Calculated properties

HfZrTi$_2$Se$_8$, 2D form by HSE06 => enthalpy of mixing from the two-dimensional end members HfTiSe$_4$ and ZrTiSe$_4$ of the same structure type 0.232 meV per atom